DFT results

HSE06+D3 run on defect chalcopyrite CdAl2Te4 finished: volume = 30.7 Å³ per atom
r²SCAN run on orthorhombic Al1 B4 Sc3 [Pmmm, orthorhombic] finished: volume = 12.2 Å³ per atom
r²SCAN run on hexagonal C1 Pt1 Ta2 [P6_3/mmc, hexagonal] finished: volume = 14.2 Å³ per atom
PBEsol run on rhombohedral Cr4 V3 [R3m, rhombohedral] finished: volume = 11.8 Å³ per atom